First-principles data

hybrid DFT (HSE06) gives the self-trapped-hole peroxide state (q = +2) in amorphous InGaZnO4 quenched at 270 K/ps (remark: a learned potential made the glass; not checked against measurements, and a related check on crystals missed) a SD of ε(+2/0) over sites at the valence band top of 0.09 eV and a standard deviation over sites at the valence band maximum of the transition level ε(+2/0) relative to the VBM of 0.15 eV. LAK + Landauer transport predicts that the (321) twin boundary in θ-CuAl2 (remark: the same calculation in r2SCAN missed its lab check on pure metals' clean boundaries; may include another fault beside the boundary) has an area-specific resistance of 1.18 fΩ m², an average electron reflection coefficient of 52.0 % and a Landauer G/A of 0.4399 ×10¹⁵ S/m².